Calculated properties

| crystal | symmetry | system | functional | remark | result |
|---|---|---|---|---|---|
| tetragonal TaNbIn(100) | I4mm | 3.5 Å film | r²SCAN | - | density of states N(E) averaged over approximately EF ± 0.2 eV 1.393 states/eV per atom |
| Sc6Zn5Si | Cmmm | neutral Sc-on-Zn antisite (site 2 of 3), 36-atom cell | r2SCAN+rVV10 | - | density of states N(E) averaged over approximately EF ± 0.4 eV 0.747 states/eV per atom |
| tetragonal SiSn | I4̄m2 | - | GGA-PBEsol | - | density of states N(E) averaged over approximately EF ± 0.4 eV 0.118 states/eV per atom |
| La4YAu5 | P4/mmm | (110) surface, 7.8 Å film | GGA-PBEsol | - | E_surf 0.91 J/m² |
| trigonal InGaPSb(112̄0) | P3m1 | 6.3 Å film | r²SCAN | - | mean NN distance 2.494 Å; distance between the top and bottom atomic planes of the slab 5.141 Å; minimum interatomic distance 2.345 Å |
| Zr6RuIn | R-3 | (10-10) surface, 11.7 Å film | optB88-vdW | - | electron work function 3.81 eV |
| tetragonal Ta₈V₃Mo | I4mm | - | GGA-PBEsol | - | V/N 16.3 Å³ per atom |
| β-MoSi2 | P6222 | Be substituting for Si, 1 in 18 | r²SCAN | - | computed E_LUMO − E_HOMO 0.000 eV |
| cubic MgRh₂ | Fd3̄m | Pb dopant on a Mg site, 25% Pb | HSE | - | density of states N(E) averaged over approximately EF ± 0.4 eV 0.603 states/eV per atom |
| cubic RhPt₃(111) | Pm3̄m | 9.0 Å film | HSE | doubtful: it includes the strain energy of another functional's geometry | E_surf 1.80 J/m² |
| Sr2SbBr | I41/amd | - | r2SCAN+D4+SOC | doubtful | electron band mass 0.39 mₑ |
| Ti₃ZnC₂ MAX phase | - | Mg dopant on a Ti site (3-fold site), 1 in 24 | r2SCAN+SOC | doubtful: it includes the strain energy of another functional's geometry | ΔE_sub 2.19 eV |